Calculated properties

Within r2SCAN+D4, a neutral N-on-Ag antisite in AgCN4H4 in P-1 (40-atom cell) is found to have a total magnetization of the cell of 2 Bohr magnetons.
Within HISS, a neutral scandium-on-palladium antisite in trigonal PdScP in P31m (periodic cell with 27 atoms) is found to have a mean density of states in a window of roughly ±0.4 eV centred on EF of 0.292 states/eV per atom.